## cubic SrNbO3, -1% [001] uniaxial strain
PET-OMAD-S (machine-learned potential) results
ΔE vs. the undeformed cell: 1.334 meV/atom
uniaxial stress (tension positive): -3.352 GPa

## ZrMoSi4 (P2, No. 3), +1.6% [001] uniaxial strain, lateral dimensions fixed
SevenNet-l3i5 (machine-learned potential) results
ΔE vs. the undeformed cell: 2.367 meV/atom
uniaxial stress (tension positive): 3.006 GPa

## tetragonal potassium hexabromostannate (P4/mnc, No. 128), (001) plane strained biaxially by -1.2%
MACE-MPA-0 (machine-learned potential) results
ΔE vs. the undeformed cell: 0.404 meV/atom
mean biaxial stress (tension positive): -0.138 GPa

## TlInN2 (Cm), +1.5% shear strain between [001] and [010]
LDA results
ΔE vs. the undeformed cell: 0.508 meV/atom
shear stress: 0.675 GPa